Computed values

According to r2SCAN, Ni4Pd2Pt (Cmmm) has an imaginary part of the interband dielectric function at 0.5 eV of 122, an imaginary part of the interband dielectric function at 0.75 eV of 66, an imaginary part of the interband dielectric function at 1 eV of 43, an imaginary part of the interband dielectric function at 1.25 eV of 34, an imaginary part of the interband dielectric function at 1.5 eV of 30 and an imaginary part of the interband dielectric function at 2 eV of 17.
According to r2SCAN, ScRuSi (P-62m) has an imaginary part of the interband dielectric function at 3 eV of 23 and an imaginary part of the interband dielectric function at 5 eV of 9.6.
According to r2SCAN, ZrWAl (Imma) has an imaginary part of the interband dielectric function at 3 eV of 14 and an imaginary part of the interband dielectric function at 5 eV of 8.0.
At the r2SCAN level, La₂Rh₃AuSb₄ (P-4m2) shows an imaginary part of the interband dielectric function at 3 eV of 12 and an imaginary part of the interband dielectric function at 5 eV of 8.2.
According to r2SCAN+rVV10, Au₂Bi₃ (C2/c) has an imaginary part of the interband dielectric function at 3 eV of 10 and an imaginary part of the interband dielectric function at 5 eV of 4.5.
At the r2SCAN level, PrRu₂Si₂ (I4/mmm) shows an imaginary part of the interband dielectric function at 3 eV of 11 and an imaginary part of the interband dielectric function at 5 eV of 10.
According to r2SCAN, TaAuAl₂ (P4/mmm) has an imaginary part of the interband dielectric function at 3 eV of 14 and an imaginary part of the interband dielectric function at 5 eV of 13.
According to r2SCAN, Ti₂Co (Cmcm) has an imaginary part of the interband dielectric function at 0.5 eV of 56, an imaginary part of the interband dielectric function at 0.75 eV of 49, an imaginary part of the interband dielectric function at 1 eV of 46, an imaginary part of the interband dielectric function at 1.25 eV of 41, an imaginary part of the interband dielectric function at 1.5 eV of 35 and an imaginary part of the interband dielectric function at 2 eV of 25.
At the r2SCAN level, Ba₂Au₄Sn₃Bi (P-4m2) shows an imaginary part of the interband dielectric function at 3 eV of 11 and an imaginary part of the interband dielectric function at 5 eV of 6.7.
According to r2SCAN, Y₂RhAuC (P4/mmm) has an imaginary part of the interband dielectric function at 3 eV of 8.8 and an imaginary part of the interband dielectric function at 5 eV of 7.3.
At the r2SCAN level, Zr2Pd2Ag (P4/mbm) shows an imaginary part of the interband dielectric function at 3 eV of 14 and an imaginary part of the interband dielectric function at 5 eV of 9.4.
According to r2SCAN, Ni₅InAs (P4/mmm) has an imaginary part of the interband dielectric function at 0.5 eV of 39, an imaginary part of the interband dielectric function at 0.75 eV of 105, an imaginary part of the interband dielectric function at 1 eV of 67, an imaginary part of the interband dielectric function at 1.25 eV of 49, an imaginary part of the interband dielectric function at 1.5 eV of 29 and an imaginary part of the interband dielectric function at 2 eV of 18.
At the r2SCAN level, Mg₄TaNb₃N₈ (R-3m) shows an imaginary part of the interband dielectric function at 0.5 eV of 2.0, an imaginary part of the interband dielectric function at 0.75 eV of 0.56, an imaginary part of the interband dielectric function at 1 eV of 0.34, an imaginary part of the interband dielectric function at 1.25 eV of 0.33, an imaginary part of the interband dielectric function at 1.5 eV of 0.38 and an imaginary part of the interband dielectric function at 2 eV of 0.42.
According to r2SCAN, YScRuIn (P4mm) has an imaginary part of the interband dielectric function at 0.5 eV of 37, an imaginary part of the interband dielectric function at 0.75 eV of 14, an imaginary part of the interband dielectric function at 1 eV of 21, an imaginary part of the interband dielectric function at 1.25 eV of 31, an imaginary part of the interband dielectric function at 1.5 eV of 28 and an imaginary part of the interband dielectric function at 2 eV of 19.
According to r2SCAN, La₂AuZn₂ (C2/m) has an imaginary part of the interband dielectric function at 3 eV of 7.3 and an imaginary part of the interband dielectric function at 5 eV of 6.3.
At the r2SCAN level, Ca₅YGa₆ (Immm) shows an imaginary part of the interband dielectric function at 3 eV of 9.7 and an imaginary part of the interband dielectric function at 5 eV of 4.4.
According to r2SCAN, Sr₂Mg₃Si₄ (C2/m) has an imaginary part of the interband dielectric function at 0.5 eV of 24, an imaginary part of the interband dielectric function at 0.75 eV of 18, an imaginary part of the interband dielectric function at 1 eV of 13, an imaginary part of the interband dielectric function at 1.25 eV of 13, an imaginary part of the interband dielectric function at 1.5 eV of 12 and an imaginary part of the interband dielectric function at 2 eV of 14.
According to r2SCAN, FeNiAu2 (P4mm) has an imaginary part of the interband dielectric function at 3 eV of 9.8 and an imaginary part of the interband dielectric function at 5 eV of 6.2.
According to r2SCAN, Sc₄HfCo₅ (P4/mmm) has an imaginary part of the interband dielectric function at 0.5 eV of 23, an imaginary part of the interband dielectric function at 0.75 eV of 19, an imaginary part of the interband dielectric function at 1 eV of 16, an imaginary part of the interband dielectric function at 1.25 eV of 13, an imaginary part of the interband dielectric function at 1.5 eV of 13 and an imaginary part of the interband dielectric function at 2 eV of 14.
At the r2SCAN+rVV10 level, Ba₂Hg (I4/mmm) shows an imaginary part of the interband dielectric function at 3 eV of 4.0 and an imaginary part of the interband dielectric function at 5 eV of 2.8.
According to r2SCAN, Ag₂Nb₃TeSe₆ (Amm2) has an imaginary part of the interband dielectric function at 3 eV of 11 and an imaginary part of the interband dielectric function at 5 eV of 11.
At the r2SCAN level, Ba2Pd6BAs (R-3m) shows an imaginary part of the interband dielectric function at 3 eV of 8.4 and an imaginary part of the interband dielectric function at 5 eV of 5.9.
At the r2SCAN level, MgAuZn (Cmcm) shows an imaginary part of the interband dielectric function at 0.5 eV of 84, an imaginary part of the interband dielectric function at 0.75 eV of 36, an imaginary part of the interband dielectric function at 1 eV of 24, an imaginary part of the interband dielectric function at 1.25 eV of 16, an imaginary part of the interband dielectric function at 1.5 eV of 14 and an imaginary part of the interband dielectric function at 2 eV of 22.
According to r2SCAN, La₂NiPtP₂ (P-6m2) has an imaginary part of the interband dielectric function at 3 eV of 9.2 and an imaginary part of the interband dielectric function at 5 eV of 7.7.